Simulation summary

According to MACE-MPA-0 (machine-learned potential), Pt5Cu in P-62m, hexagonal has an average volume per atom of 15.2 Å3/atom. According to rev-vdW-DF2, LaFAt2 in R3m, rhombohedral has a C33 of 28.96 GPa, a C44 of 6.53 GPa and a ν_H of 0.285.